Simulation summary

Calculations on ScAlN2 (Pna21) with r2SCAN meta-GGA yield an incompressibility of 166 GPa.
Calculations on SiP4SeCl2 (#14) with r2SCAN meta-GGA yield a theoretical Kane parameter E_p for the transition across the lowest direct bandgap of 2.23 eV.
With r2SCAN meta-GGA, we obtain for SiB2O5 (P3121) an incompressibility of 36 GPa.
Calculations on CuRhO2 (#166) (temperature: 300) with Boltzmann equation in PET-MAD, on a structure that the potential relaxed and DFT didn't yield a mean lattice thermal conductivity κ_L at 300 K (BTE, machine learning potential) of 49.55 W/mK, a κ_ph at 300 K along the most thermally conductive direction, from the BTE using a machine learning potential (MLP) of 49.86 W/mK, a lattice thermal conductivity along the least conductive direction at 300 K (BTE, machine-learned potential) of 48.93 W/mK, a highest-to-lowest directional ratio of lattice thermal conductivity κ_l at 300 K obtained by solving the BTE with a machine learning potential (MLP) of 1.02, a MLIP-BTE average κ_lat at 300 K with no isotope scattering of 50.63 W/mK and a MLIP-BTE average phonon linewidth normalized by frequency at 300 K of 2.99 %.